Computed values

Crystal; Symmetry; Case; Functional; Remark; Result
precursor complex of the gas-phase proton-transfer ligand exchange Ni(acac)2 + (CH3)3CNH2 → Ni((CH3)3CNH)(acac) + Hacac; -; "triplet; Hacac: acetylacetone (enol), acac: acetylacetonate"; ωB97X-V; -; "d(Ni–O) for the bond broken by the reaction 1.99 Å; Mayer bond index of the Ni-O bond that the reaction cleaves 0.92; d(H–N) for the bond broken by the reaction 1.02 Å; Mayer bond index of the H-N bond that the reaction cleaves 0.97; d(Ni–N) for the bond formed by the reaction 2.08 Å; MBO(Ni–N) for the bond formed during the reaction 0.43"
pristine InP(110); -; "C atom (bonded to 3 H and N; one of 2 alike) of intact adsorbed SiMe3(NMe2), adsorbate coverage of 0.68 per nm²"; HSE06 ΔSCF on r2SCAN+rVV10 geometries; its lab check passed, but had no case like this; BE(C 1s) relative to E_vac of the surface prior to adsorption (single-line experimental calibration) 290.55 eV
Al0.25Ga0.75N coherently grown on (0001)-oriented GaN; -; "N atom (bonded to 4 Ga at 1.93 to 1.97 Å; 3.2 Å from the defect's centre; 6.1 Å into the GaN from the interface at the N face (000-1) of GaN) at an N vacancy (charge +1; 6.2 Å into the GaN from the interface at the N face (000-1) of GaN) in a stack"; r2SCAN ΔSCF on HSE06 geometries; "atoms' shifts narrowly missed their lab check; one small model of the interface; the alloy is an ordered stand-in"; N 1s core-level shift relative to the same atom in the defect-free structure 0.38 eV
RuAl(110)/Pca2_1-Hf0.5Zr0.5O2(001)/RuAl(110) heterostructure under short-circuit boundary conditions; -; 8 cation planes thick, ordered alloy, CsCl-type RuAl strained to fit the film, abrupt single-domain model, polarization counted from cubic fluorite, with 1/2 N added for each outermost cation at its top interface, at the bottom electrode; r2SCAN+rVV10; "this method missed its lab check; includes any change in the interface's bonding"; "n-type SBH difference between polarization states (away from minus toward the electrode) -0.07 eV; effective screening length λ -0.006 Å"
Mo(100) + 1.3 H/nm² (adsorbed on the bare surface); -; 0.79 nm² surface cell; r2SCAN+rVV10; r2SCAN+rVV10's magnetism here may be an artefact; "mean net atomic charge (Bader) of added H with 2 Mo neighbours -0.49 e; r(H-Mo), average bond length for added H atoms bonded to 2 Mo 1.917 Å"
amorphous In-Ga-Zn oxide (In:Ga:Zn = 3:2:1); -; "H atom (neighbours Ga at 1.64 Å (which has 4 O), Zn at 1.68 Å (3 O); nearest O at 2.43 and 2.59 Å) at an O vacancy holding one H (charge 0; as H on metal; the missing O was bonded to 1 In, 1 Ga and 2 Zn; nearest metals Zn at 1.9 Å, Ga at 1.9 Å, Zn at 2.4 Å, In at 2.4 Å and Ga at 2.6 Å)"; r2SCAN meta-GGA; "a learned potential made the glass; this form is never the stable one in HSE06"; site-projected s spin magnetisation (PAW sphere) 0.004 electrons
H loss from SiH3Cl* to give SiH2Cl* and H* on the Si-terminated (112) facet of tetragonal-phase MoSi2 already carrying 6.5 Br adatoms per nm²; -; surface cell area 1.24 nm²; rev-vdW-DF2; "this method missed its lab check on clean surfaces' barriers; the layer has a lower arrangement that the search missed; the barrier may be too high, as the path starts above the reactants' lowest state; the surface itself rearranges; the layer rearranges into a higher form than its reference, and a lower one may exist; it binds differently on the clean surface"; transition-state energy relative to that on the clean surface, both referenced to the gas phase 0.64 eV
Ga-Zn-O in the amorphous phase (Ga:Zn at. ratio 5:1); -; "Ga atom (bonded to 4 O; 3.21 Å from the defect) at interstitial H (charge -1; as a hydroxyl; nearest metals Ga at 2.3 Å, Ga at 2.4 Å, Ga at 2.6 Å, Ga at 2.7 Å and Zn at 3.1 Å)"; r2SCAN meta-GGA; "not checked against measurements; a learned potential made the glass; metals trap two of the electrons; without the cell's charged background, about 0.2 eV higher per unit of positive charge; with the core hole its sign may differ"; "Ga 1s XPS binding energy shift (initial-state approximation) referenced to the mean of all Ga sites in the defect-free film 0.45 eV; initial-state ΔBE(Ga 1s) vs. the same atom without the defect -0.03 eV"
indium on the arsenic site near the HfO2/indium-terminated InAs(001) interface; -; 1.1 Å into the InAs from interface 2, the lower cation-terminated (001) face of InAs against HfO2, at a site bonded to 4 In; HSE06 hybrid DFT; "one site in one model; this method missed its lab check"; effective correlation energy U_eff at charge state -1 0.09 eV
cubic Y2O3; Ia-3; Si on Y's site next to a vacancy of O, charge 0, spin 1/2, on the Y site with 6 O at a mean 2.28 Å, about C1 symmetry, nucleus: Y with 5 O at 2.14 to 2.36 Å, 3.83 Å from the atom with the most spin; HSE06 hybrid DFT; this charge is never the stable one; "site spin magnetisation (Voronoi-cell integration) 0.045 electrons; l = 0 projected spin population in the atom's PAW sphere 0.002 electrons; l = 1 component of the spin population in the atom's PAW sphere 0.009 electrons; d-orbital spin population in the atom's PAW sphere 0.010 electrons; f-projected spin magnetization within the atom's PAW sphere 0.001 electrons"
aqueous Si(SiH3)3–Br + H2O reaction (Si–Br cleavage, cluster model of Si following a halogen etch); -; without additional explicit water molecules, etchant 1 mol L⁻¹, direct path (no adduct); ωB97M-V/SMD//B3LYP-D4; "this method missed its lab check; the change with temperature is unreliable; rough, as its top isn't a saddle"; "effective activation Gibbs energy at 80 °C (maximum rise above the lowest preceding minimum, reactants included) 108.0 kJ mol⁻¹; log10 of the Eyring rate constant per bond (s⁻¹) in pure water at 80 °C -3.1; effective activation Gibbs energy at 160 °C (maximum rise above the lowest preceding minimum, reactants included) 114.6 kJ mol⁻¹; log10 of the Eyring rate constant per bond (s⁻¹) in pure water at 160 °C -0.9"
otherwise pristine AlAs(110) surface; -; reaction H* + H* → H2(g) (recombinative desorption) at two top atoms that face each other across a trough (Al-H and As-H), 1.36 nm² supercell; transition-state theory on rev-vdW-DF2//r2SCAN+rVV10; r2SCAN+rVV10 missed its lab check on barriers; "log₁₀ k at 400 °C (barrier crossing, k in s⁻¹) 9.5; log₁₀ k at 550 °C (barrier crossing, k in s⁻¹) 10.2; log₁₀ k at 700 °C (barrier crossing, k in s⁻¹) 10.6"
orthorhombic Pca2_1 Hf0.5Zr0.5O2 with Ga and Sc on 3.12% and 3.12% of the cation sites and compensating V_O on 1.56% of the O sites; -; fully relaxed (zero stress), one Hf15Zr15GaScO63 SQS realization, single ferroelectric domain, Voigt axes 1 ∥ long lattice vector and 3 ∥ P counted from fluorite; r2SCAN meta-GGA; not checked against measurements; "elastic modulus C44 79 GPa; elastic modulus C55 74 GPa; elastic modulus C66 112 GPa"
SiH4* + Cl* → SiH3* + HCl* step on Si-terminated NiSi2(111) bearing a Cl precoverage of 9.5 atoms per nm²; -; surface cell area 1.15 nm²; harmonic transition-state theory on RPBE//rev-vdW-DF2; "the surface itself rearranges; the layer rearranges into a higher form than its reference, and a lower one may exist; the barrier may be too high, as the path starts above the reactants' lowest state"; 300 °C reverse rate constant per site at unit coverages, log10(k/s⁻¹) -14.3
AlN(10-10), with one NH2 on each top Al and one H on each top N; -; "surface N atom (bonded to 2 H and Al, and to Si of the adsorbate; donating an H bond to N; 0.2 Å above the adsorbate-free surface's top heavy atom; one of 2 alike) beside intact adsorbed SiH2Cl2, coverage 1.08 per nm²"; r2SCAN+rVV10; partly dissociated, with a bond stretched by over 18%; "N-H bond distance 1.02 Å; N-Al bond distance 1.92 Å; N–Si bond length to the adsorbate 1.92 Å; donated H-bond length (H···N) 2.34 Å"
cubic boron nitride; F-43m, #216; primary knock-on nitrogen atom, PKA bonded to 4 B, 184-atom supercell, 0 K, recoil along [0.75 0.4 1], 54° from the direction to a bonded neighbor, impact parameter 0.9 Å relative to the N atom 2.4 Å ahead; r2SCAN molecular dynamics; "not checked against measurements; from the kinematics of one head-on collision with a free atom"; "lowest Xe ion impact energy that can deliver the threshold recoil for any residual damage 89.3 eV; threshold electron energy for any lasting knock-on damage 170 keV"
4H-SiC (P63mc) with V on 1.56% of the Si sites (7.6×10²⁰ cm⁻³); -; periodic array of neutral dopants, site beside 4 C (quasi-cubic), at the undoped r2SCAN lattice, site symmetry m, no spin-orbit coupling; LAK on r2SCAN geometries; "not checked against measurements; another form is close in energy, and other methods may prefer it"; "shift of the valence band maximum on doping, referenced to the host atomic cores -0.050 eV; remaining spectral weight at the top of the valence band 96 %; V character at the top of the valence band 1.0 %; VBM exchange splitting ΔE_ex (minority − majority) 0.003 eV; ΔE_CBM (doped minus undoped, host cores aligned) -0.041 eV; remaining spectral weight at the bottom of the conduction band 65 %"
3C-SiC (F-43m) at a substitutional Tl doping level of 7.6×10²⁰/cm³ (1.56% of C sites); -; periodic charge-neutral doping, pristine r2SCAN lattice constants, SOC not included; r2SCAN meta-GGA; "not checked against measurements; its carriers are neither clearly free nor bound"; "theoretical mean energy of the minority-spin Tl p level in the gap above the valence band edge 1.69 eV; theoretical minimum energy of the minority-spin Tl p impurity band in the band gap, measured from the valence-band edge 1.33 eV; theoretical highest energy of the minority-spin Tl p-like gap state above the top of the valence band 1.96 eV; minority-spin in-gap Tl p level occupation 66 %; Tl weight of the minority-spin Tl p gap level 30 %"
ZB gallium(III) arsenide; -; vacancy–Sn defect pair (V_Ga–Sn_Ga), charge -1, spin 1/2, about C1 symmetry, nucleus: Ga with 4 As at 2.45 to 2.48 Å, 2.45 Å from the atom with the most spin; HSE06 hybrid DFT; "probably depends on the cell's size; sensitive to the k-mesh; the isotropic part lacks core polarization"; "⁶⁹Ga principal hyperfine coupling constant (smallest in magnitude) -36.9 MHz; ⁶⁹Ga A-tensor eigenvalue of intermediate magnitude -45.3 MHz; gallium-69 hyperfine parameter along the principal axis of strongest coupling -48.6 MHz"
the reaction SiH3Cl* → SiH3* + Cl* on Si-terminated IrSi(011) (axes b < a < c) precovered with 5.1 F per nm²; -; 1.57 nm² cell; harmonic transition-state theory on rev-vdW-DF2; "this method missed its lab check on clean surfaces' barriers; it may split as it lands"; "log₁₀ of the forward rate constant k_f (s⁻¹) at 200 °C -5.7; log₁₀ of the forward rate constant k_f (s⁻¹) at 300 °C -2.6; log₁₀ of the forward rate constant k_f (s⁻¹) at 400 °C -0.4"
Al(111)-supported Mn4 cluster; -; unreacted on the surface; r2SCAN+rVV10; this method missed its lab check; energy difference between heaped or upright and flat-lying structures (former minus latter) 0.88 eV
adsorbed Ni monomer on compressively strained Rh(111) (3%, biaxial); -; -; transition-state theory on r2SCAN+rVV10 with PBEsol's prefactor; "not checked against measurements; functionals disagree on its spin; the slab's magnetism may be an artefact"; "single-path hopping rate in the most favorable direction at 25 °C 2e+09 s⁻¹; single-path hopping rate in the most favorable direction at 100 °C 8.3e+09 s⁻¹; single-path hopping rate in the most favorable direction at 250 °C 4.2e+10 s⁻¹; single-path hopping rate in the most favorable direction at 400 °C 1e+11 s⁻¹"
hydroxylated m-HfO2(-111) with 2.3 terminal and 2.3 bridging OH groups per nm²; -; "band of the Mo-O stretch of O bonded to three Hf and Mo (mixed with the symmetric Mo-F stretch of F bonded to Hf and Mo; one mode per cell) at the reacting site after the step O-H* + MoF6 → O-MoF5* + HF, cell area 1.3 nm²"; GGA-PBEsol; "other bonds also changed, which the equation doesn't show; the product may have lower forms"; mean bond distance of the stretching bonds 2.025 Å
the reaction CH2CHCCCHCHC* + O* → CHCHCCCHCHC* + OH* on Ir(100); -; -; harmonic transition-state theory on RPBE//rev-vdW-DF2; -; "base-10 logarithm of the per-site forward rate constant in s⁻¹ at 200 °C and unit coverages 1.6; base-10 logarithm of the per-site forward rate constant in s⁻¹ at 300 °C and unit coverages 3.6; base-10 logarithm of the per-site forward rate constant in s⁻¹ at 400 °C and unit coverages 4.9; 300 °C reverse rate constant per site at unit coverages, log10(k/s⁻¹) 1.2"